PBEsol predicts that ZrMg₂S₃O (Cm) (remark: doubtful: the cell and its end members may not have kept one structure) has a mixing enthalpy with respect to C2/m Mg₂ZrO₄ and C2/m Mg₂ZrS₄ of 73.37 meV per atom.